[r²SCAN] FeCuS2 (F-43m, cubic): density = 4.22 g/cm3, formation energy with respect to competing phases = 75 meV/atom, cohesive energy per atom = 4.08 eV atom⁻¹, density of states at the Fermi energy = 0.50 per eV per atom; vs lab value: FeCuS2 (chalcopyrite, I-42d): density 4.12 g/cm³
[r²SCAN] Ta2HfCaO8 (P2, monoclinic): theoretical band gap = 4.72 eV
[r²SCAN] IrPt2Si (C2/m, monoclinic), spin polarisation off: modulus of elasticity in shear = 77 GPa, Young's modulus = 210 GPa
[r2SCAN+rVV10] LaZrPN4 (P21/m): average volume per atom = 13.0 A^3/atom
[HSE06] ScTl3F6 (P4/mnc, tetragonal): theoretical band gap = 4.39 eV
[r²SCAN] BaO (P4/nmm): density = 6.90 g/cm3, formation energy with respect to competing phases = 280 meV/atom, cohesive energy per atom = 4.92 eV atom⁻¹; vs lab value: BaO (Fm-3m): cohesive energy 5.0837 eV per atom (0 K); BaO (halite, Fm-3m): density 6.09 g/cm³ (calculated from molar volume)
[GGA-PBE] Ta5B3 (I4/mcm, tetragonal): theoretical band gap = 0.00 eV
[r²SCAN] NaCsSiO3 (R3m, rhombohedral): magnetic moment = 0.00 μB/atom
[r²SCAN] CsNi3Sn5 (R-3m): magnetic moment = 0.00 μB/atom
[r²SCAN] AlEu2H6Cl (P-3m1, trigonal): density = 4.32 g/cm3, formation energy with respect to competing phases = 117 meV/atom, cohesive energy per atom = 3.03 eV atom⁻¹
[r2SCAN+rVV10] EuH2 (Pnma): formation enthalpy = -0.71 eV atom⁻¹
[r²SCAN] WSrBaO5 (P2_1/m, monoclinic): formation enthalpy = -2.88 eV atom⁻¹
[HSE06] Ra2LaBiO6 (C2/m): theoretical band gap = 3.55 eV
[rev-vdW-DF2] TiCaN2 (P4/nmm, tetragonal): theoretical band gap = 0.79 eV
[GGA-PBE] KSiF5 (P4_2nm, tetragonal): density = 1.52 g/cm3, formation energy with respect to competing phases = 25 meV/atom, cohesive energy per atom = 4.73 eV atom⁻¹
[r²SCAN] LaMn7O12 (Im-3): density = 5.73 g/cm3, formation energy with respect to competing phases = 5 meV/atom, cohesive energy per atom = 5.35 eV atom⁻¹, density of states at the Fermi energy = 0.15 per eV per atom
[rev-vdW-DF2] BiSbTe3 (R3m, rhombohedral): average volume per atom = 34.2 A^3/atom
[r2SCAN+rVV10] AlCuP2S6 (P-31c, trigonal): average volume per atom = 19.1 A^3/atom
[r2SCANh] BaSr4S5 (P4/mmm): magnetic moment = 0.00 μB/atom
[r²SCAN] Fe3CoLi2O8 (P2/c, monoclinic): theoretical smallest direct band-gap energy E_g,dir = 0.33 eV
[r²SCAN] LiLaMgAg (F-43m): average volume per atom = 23.8 A^3/atom
[r2SCAN+rVV10] HfIBr (Pnma, orthorhombic): theoretical band gap = 0.74 eV
[r²SCAN] NaCl (P6_3/mmc, hexagonal): formation enthalpy = -2.04 eV atom⁻¹; vs lab value: NaCl (halite, Fm-3m): formation enthalpy -411.15 kJ/mol, or -2.1307 eV/atom (298 K)
[r2SCAN+rVV10] Ac3YTe6 (P2_1/m, monoclinic): average volume per atom = 35.7 A^3/atom
[r2SCAN+rVV10] Bi2CdO6 (P-31m): magnetic moment = 0.00 μB/atom
[GGA-PBE] RuSc2B6 (Cmmm, orthorhombic): average volume per atom = 9.6 A^3/atom
[r2SCAN+rVV10] CrBa2O3I (P4/nmm, tetragonal): modulus of elasticity in shear = 30.8 GPa, Young's modulus = 75.8 GPa
[r²SCAN] LiScSe2 (R-3m): reaction energy for release of solid selenium = 2.81 eV per Se atom, first-step mass loss due to Se release = 7.5 %
[r2SCAN+U] LiFe2O6P (C222, orthorhombic): formation enthalpy = -2.10 eV atom⁻¹
[r2SCAN+rVV10] cubic FeAgCs2Cl6: average volume per atom = 26.4 A^3/atom
[PBEsol, fully quasi-harmonic] Lu2ThS4 (P2/m): average linear CTE at 300 K from full quasi-harmonic PBEsol calculations = 8.5 ppm/K
[GGA-PBE] OsTa (P4/mmm, tetragonal): magnetic moment = 0.00 μB/atom